Calculated properties

Q: What does LAK on r²SCAN geometries give for a Ga atom (bonded to 5 O; to 4 O without the defect; 3.92 Å from the defect) at an O vacancy holding two H (charge 0; as two H on metals; the missing O was bonded to 2 In and 1 Ga; nearest metals Ga at 1.7 Å, In at 2.0 Å, In at 2.4 Å, Ga at 3.3 Å and Zn at 3.8 Å) in low-density a-InGaZnO$_4$ (ρ = 4.75 g/cm³) (remark: such values missed their lab check; a learned potential made the glass)?
A: The ⁷¹Ga quadrupole coupling constant (C_Q) is 10.2 MHz.

Task: estimate the HSE06 on r²SCAN geometries result for a Ga atom (with a share of the trapped electrons; neighbours O at 1.88, 1.94 and 1.95 Å; nearest metal Ga at 2.41 Å; 3.75 Å from the defect) at interstitial H (charge -1; as a hydroxyl; nearest metals Ga at 2.2 Å, Ga at 2.7 Å, Ga at 3.0 Å, Ga at 3.2 Å and Ga at 3.3 Å) in amorphous Ga$_2$O$_3$ (a-Ga$_2$O$_3$) (remark: such values missed their lab check; a learned potential made the glass; metals trap two of the electrons, and in HSE06 such forms are almost never as stable as charge +1; includes a lasting rearrangement of the glass).
Answer: ⁷¹Ga quadrupole coupling constant (C_Q) 27.7 MHz and EFG asymmetry parameter η 0.79

Q: What does HSE06 on r²SCAN geometries give for a Ga atom (bonded to 5 O; 2.60 Å from the defect) at interstitial H (charge +1; as a hydroxyl; nearest metals Ga at 2.5 Å, Ga at 2.6 Å, In at 2.9 Å, In at 3.3 Å and Zn at 3.5 Å) in a-In–Ga–Zn–O with cation ratio In:Ga:Zn = 1:3:2 (remark: such values missed their lab check; a learned potential made the glass)?
A: The ⁷¹Ga quadrupole coupling constant (C_Q) is 17.0 MHz.

Task: estimate the r2SCAN meta-GGA result for a Ga atom (bonded to 4 O; 2.68 Å from the defect) at an O vacancy holding one H (charge -1; as H on metal; the missing O was bonded to 1 In and 2 Ga; nearest metals Ga at 1.8 Å, In at 2.1 Å, Ga at 2.7 Å, In at 3.2 Å and Zn at 3.3 Å) in amorphous In-Ga-Zn oxide (In:Ga:Zn = 2:1:1) (remark: such values missed their lab check; a learned potential made the glass; it may ionize in a larger cell; metals trap two of the electrons, and in HSE06 such forms are almost never as stable as charge +1; includes a lasting rearrangement of the glass).
Answer: ⁷¹Ga quadrupole coupling constant (C_Q) 23.6 MHz and EFG asymmetry parameter η 0.40